r2SCAN meta-GGA gives H at an interstitial site in amorphous InGaZnO$_{4}$ formed by cooling at 270 K/ps (charge +1, hydroxyl configuration, O coordinated to Ga at 1.87 Å and In at 2.14 Å, second-nearest O to H at 1.56 Å) (remark: a learned potential made the glass; this method's wavenumbers just missed their lab check) a ν_O-H (harmonic) of 2636 1/cm, a R_O-H of 1.021 Å and a Bader charge on H of 0.64 e.